Crystal, System, Functional, Remark, Result
2×1-reconstructed Si(100) slab with both atoms of every dimer singly Br-terminated, "C atom (in CH3AlCl; bonded to 3 H and Al) of reacted AlMe2Cl (split into CH3AlBrCl (with Br from the slab, with no bond to the surface) and CH3 (on Si)), surface coverage 0.85 nm⁻²", PBEsol ΔSCF on r²SCAN+rVV10 geometries, "its lab check passed, but had no case like this; other products may be lower", "C 1s BE (vs. E_vac of the adsorbate-free surface, one-point calibration to experiment) 288.43 eV"
sphalerite ZnSe, "As(Se) center, charge -1, atom: Zn with 1 As at 2.36 Å and 3 Se at 2.49 Å, 2.4 Å from the defect", PBEsol ΔSCF on r²SCAN geometries, "such values missed their lab check, which had only other elements", Zn 2p core-level binding energy shift from the defect-free crystal -0.73 eV